First-principles data

Compound & System & Method & Remark & Quadrupole coupling C_Q of ¹⁷O [MHz] \\
\hline
InGaZnO$_{4}$ in the amorphous state & O atom (bonded to 2 In and 1 Zn; 3.66 Å from the defect) at an O vacancy with one H 2.3 Å away (charge -1; as H on metal; the missing O was bonded to 3 In and 1 Ga; the metals nearest to the vacant site are In at 1.9 Å, In at 1.9 Å, Ga at 2.1 Å, In at 2.6 Å and Ga at 3.6 Å) & LAK on r2SCAN geometries & such values missed their lab check; a learned potential made the glass; it may ionize in a larger cell; metals trap two of the electrons, and in HSE06 such forms are almost never as stable as charge +1 & 3.46 \\